Simulation summary

stishovite (SiO2) was studied in TASK, where its effective mass of electrons equals 0.47 m_e. When SiO2 (amorphous) is measured, the electron mass is 0.5 m_e (film, tunnelling effective mass, thermally grown thin oxide, Fowler-Nordheim tunnelling).